{"formula": "Mn4SbAs", "sg": "P4mm, no. 99", "xc": "r²SCAN", "ρ_calc [g/cm³]": 6.64, "formation energy with respect to competing phases [meV atom⁻¹]": 24, "atomization energy per atom [eV atom⁻¹]": 3.30, "N(E_F) [per eV per atom]": 0.44}
{"formula": "HgSO4", "sg": "Cmcm, no. 63", "xc": "r²SCANh", "magnetization M [Bohr magnetons per atom]": 0.00}